compound, case, theory, remark, result
non-crystalline In–Ga–Zn oxide with [In]:[Ga]:[Zn] = 1:1:2, "O atom (neighbours Zn at 2.00 Å (which has 4 O), In at 2.17 Å (5 O), In at 2.27 Å (5 O), In at 2.28 Å (5 O); 2.82 Å from the defect) at an O vacancy (charge +2; the missing O was bonded to 1 In, 1 Ga and 2 Zn; nearest metals Zn at 1.8 Å, In at 2.3 Å, Zn at 2.5 Å, Zn at 3.0 Å and Ga at 3.1 Å), 1 eV broadening, energy scale calibrated to ZnO's measured peak", LAK with a full core hole on r2SCAN geometries, such values missed their lab check; a learned potential made the glass; includes a lasting rearrangement of the glass, onset of the O K-edge absorption (where the cross-section reaches 0.25 Mb) 531.22 eV; centroid of the O K-edge absorption (over 528 to 548 eV) 538.08 eV; peak energy of the O K-edge absorption (1st of 3 peaks) 532.4 eV; peak energy of the O K-edge absorption (2nd of 3 peaks) 534.4 eV; peak energy of the O K-edge absorption (3rd of 3 peaks) 537.0 eV
non-crystalline In–Ga–Zn oxide with [In]:[Ga]:[Zn] = 4:2:3, "O atom (neighbours Zn at 2.00 Å (which has 4 O), Zn at 2.04 Å (4 O), Zn at 2.05 Å (4 O), In at 2.11 Å (4 O)), defect-free, quenched sample 4, 1 eV broadening, energy scale calibrated to ZnO's measured peak", r2SCAN with half a core hole, such values missed their lab check; a learned potential made the glass, onset of the O K-edge absorption (where the cross-section reaches 0.25 Mb) 531.37 eV; centroid of the O K-edge absorption (over 528 to 548 eV) 538.51 eV; peak energy of the O K-edge absorption (1st of 2 peaks) 532.6 eV; peak energy of the O K-edge absorption (2nd of 2 peaks) 537.9 eV
melt-quenched amorphous InGaZnO4 (quench rate 3 K/ps), "O atom (neighbours In at 2.09 Å (which has 4 O), In at 2.16 Å (6 O), In at 2.17 Å (6 O), In at 2.39 Å (6 O)), defect-free, quenched sample 3, 1 eV broadening, energy scale calibrated to ZnO's measured peak", r2SCAN with a full core hole, such values missed their lab check; a learned potential made the glass, onset of the O K-edge absorption (where the cross-section reaches 0.25 Mb) 531.61 eV; centroid of the O K-edge absorption (over 528 to 548 eV) 538.33 eV; peak energy of the O K-edge absorption (1st of 4 peaks) 533.3 eV; peak energy of the O K-edge absorption (2nd of 4 peaks) 537.7 eV; peak energy of the O K-edge absorption (3rd of 4 peaks) 539.0 eV; peak energy of the O K-edge absorption (4th of 4 peaks) 544.9 eV
non-crystalline In–Ga–Zn oxide with [In]:[Ga]:[Zn] = 2:2:1, "O atom (neighbours Ga at 1.80 Å (which has 4 O), Zn at 2.06 Å (5 O), In at 2.09 Å (6 O)), defect-free, quenched sample 4, 1 eV broadening, energy scale calibrated to ZnO's measured peak", LAK with a full core hole on r2SCAN geometries, such values missed their lab check; a learned potential made the glass, onset of the O K-edge absorption (where the cross-section reaches 0.25 Mb) 531.55 eV; centroid of the O K-edge absorption (over 528 to 548 eV) 538.64 eV; peak energy of the O K-edge absorption (1st of 3 peaks) 533.8 eV; peak energy of the O K-edge absorption (2nd of 3 peaks) 539.3 eV; peak energy of the O K-edge absorption (3rd of 3 peaks) 544.5 eV
amorphous In-Ga-Zn oxide (In:Ga:Zn = 1:1:4), "O atom (neighbours Ga at 1.87 Å (which has 4 O), Zn at 1.95 Å (4 O), Zn at 2.03 Å (5 O), Zn at 2.20 Å (5 O); 3.74 Å from the defect) at an O vacancy (charge +2; the missing O was bonded to 1 In, 1 Ga and 1 Zn; nearest metals Ga at 1.9 Å, In at 2.1 Å, Zn at 2.3 Å, Zn at 3.2 Å and Zn at 3.3 Å), 1 eV broadening, energy scale calibrated to ZnO's measured peak", r2SCAN with a full core hole, such values missed their lab check; a learned potential made the glass; includes a lasting rearrangement of the glass, onset of the O K-edge absorption (where the cross-section reaches 0.25 Mb) 532.44 eV; centroid of the O K-edge absorption (over 528 to 548 eV) 538.87 eV; peak energy of the O K-edge absorption (1st of 2 peaks) 534.5 eV; peak energy of the O K-edge absorption (2nd of 2 peaks) 544.8 eV
In2O3 (amorphous), "O atom (neighbours In at 2.06 Å (which has 5 O), In at 2.26 Å (6 O), In at 2.33 Å (6 O), In at 2.37 Å (6 O)), defect-free, quenched sample 3, 1 eV broadening, energy scale calibrated to ZnO's measured peak", r2SCAN with a full core hole, such values missed their lab check; a learned potential made the glass, onset of the O K-edge absorption (where the cross-section reaches 0.25 Mb) 531.36 eV; centroid of the O K-edge absorption (over 528 to 548 eV) 538.03 eV; peak energy of the O K-edge absorption (1st of 3 peaks) 533.2 eV; peak energy of the O K-edge absorption (2nd of 3 peaks) 537.6 eV; peak energy of the O K-edge absorption (3rd of 3 peaks) 545.1 eV
amorphous In-Zn oxide (In:Zn = 1:1), "O atom (neighbours Zn at 1.92 Å (which has 4 O), Zn at 1.92 Å (4 O), In at 2.24 Å (5 O), In at 2.44 Å (6 O)), defect-free, quenched sample 2, 1 eV broadening, energy scale calibrated to ZnO's measured peak", LAK with a full core hole on r2SCAN geometries, such values missed their lab check; a learned potential made the glass, onset of the O K-edge absorption (where the cross-section reaches 0.25 Mb) 531.64 eV; centroid of the O K-edge absorption (over 528 to 548 eV) 538.33 eV; peak energy of the O K-edge absorption (1st of 3 peaks) 533.6 eV; peak energy of the O K-edge absorption (2nd of 3 peaks) 535.5 eV; peak energy of the O K-edge absorption (3rd of 3 peaks) 545.1 eV
non-crystalline In–Ga–Zn oxide with [In]:[Ga]:[Zn] = 1:2:1, "O atom (of a hydroxyl; neighbours Zn at 2.03 Å (which has 4 O), In at 2.14 Å (6 O), In at 2.44 Å (6 O); H at 0.973 Å; 0.97 Å from the defect) at interstitial H (charge +1; as a hydroxyl; nearest metals Zn at 2.4 Å, In at 2.6 Å, In at 2.6 Å, Ga at 2.9 Å and Ga at 3.0 Å), 1 eV broadening, energy scale calibrated to ZnO's measured peak", r2SCAN with half a core hole, such values missed their lab check; a learned potential made the glass, onset of the O K-edge absorption (where the cross-section reaches 0.25 Mb) 533.47 eV; centroid of the O K-edge absorption (over 528 to 548 eV) 540.08 eV; peak energy of the O K-edge absorption (1st of 3 peaks) 537.7 eV; peak energy of the O K-edge absorption (2nd of 3 peaks) 540.7 eV; peak energy of the O K-edge absorption (3rd of 3 peaks) 542.3 eV
"indium zinc oxide (amorphous, 1 In per 3 Zn)", "O atom (neighbours Zn at 1.99 Å (which has 5 O), Zn at 2.04 Å (4 O), Zn at 2.08 Å (4 O), In at 2.19 Å (6 O)), defect-free, quenched sample 4, 1 eV broadening, energy scale calibrated to ZnO's measured peak", r2SCAN with a full core hole, such values missed their lab check; a learned potential made the glass, onset of the O K-edge absorption (where the cross-section reaches 0.25 Mb) 531.58 eV; centroid of the O K-edge absorption (over 528 to 548 eV) 538.58 eV; peak energy of the O K-edge absorption (1st of 3 peaks) 533.4 eV; peak energy of the O K-edge absorption (2nd of 3 peaks) 536.9 eV; peak energy of the O K-edge absorption (3rd of 3 peaks) 545.1 eV
amorphous In-Ga-Zn oxide (In:Ga:Zn = 2:1:1), "O atom (neighbours In at 2.05 Å (which has 4 O), Zn at 2.10 Å (5 O), In at 2.24 Å (6 O), In at 2.29 Å (6 O)), defect-free, quenched sample 3, 1 eV broadening, energy scale calibrated to ZnO's measured peak", r2SCAN with half a core hole, such values missed their lab check; a learned potential made the glass, onset of the O K-edge absorption (where the cross-section reaches 0.25 Mb) 531.26 eV; centroid of the O K-edge absorption (over 528 to 548 eV) 538.28 eV; peak energy of the O K-edge absorption (1st of 3 peaks) 533.0 eV; peak energy of the O K-edge absorption (2nd of 3 peaks) 537.7 eV; peak energy of the O K-edge absorption (3rd of 3 peaks) 539.3 eV
"indium gallium oxide (amorphous, 3 In per 1 Ga)", "O atom (neighbours In at 1.99 Å (which has 4 O), In at 2.05 Å (5 O), In at 2.13 Å (6 O); 2.01 Å from the defect) at an O vacancy (charge +2; the missing O was bonded to 3 In; nearest metals In at 2.2 Å, In at 2.3 Å, In at 2.3 Å, In at 3.6 Å and In at 3.6 Å), 1 eV broadening, energy scale calibrated to ZnO's measured peak", r2SCAN with half a core hole, such values missed their lab check; a learned potential made the glass, onset of the O K-edge absorption (where the cross-section reaches 0.25 Mb) 530.97 eV; centroid of the O K-edge absorption (over 528 to 548 eV) 538.80 eV; peak energy of the O K-edge absorption (1st of 3 peaks) 533.6 eV; peak energy of the O K-edge absorption (2nd of 3 peaks) 539.4 eV; peak energy of the O K-edge absorption (3rd of 3 peaks) 545.6 eV
non-crystalline In–Ga–Zn oxide with [In]:[Ga]:[Zn] = 1:3:2, "O atom (neighbours Ga at 1.87 Å (which has 4 O), Zn at 1.95 Å (4 O), In at 2.15 Å (6 O), In at 2.24 Å (6 O)), defect-free, quenched sample 2, 1 eV broadening, energy scale calibrated to ZnO's measured peak", r2SCAN with a full core hole, such values missed their lab check; a learned potential made the glass, onset of the O K-edge absorption (where the cross-section reaches 0.25 Mb) 532.66 eV; centroid of the O K-edge absorption (over 528 to 548 eV) 538.74 eV; peak energy of the O K-edge absorption (1st of 2 peaks) 534.3 eV; peak energy of the O K-edge absorption (2nd of 2 peaks) 538.2 eV